{"formula": "Y2Pt2Co", "sg": "Immm", "case": "at 15 GPa", "xc": "DFT-r2SCAN", "electronic density of states near the Fermi level (within about 0.2 eV) [states/eV per atom]": 0.742}
{"formula": "face-centered cubic Hf", "xc": "DFT-PBEsol", "electronic density of states near the Fermi level (within about 0.2 eV) [states/eV per atom]": 1.419, "average Fermi velocity [10⁵ m/s]": 4.808, "energy relative to the R-3m phase [meV atom⁻¹]": 35.14}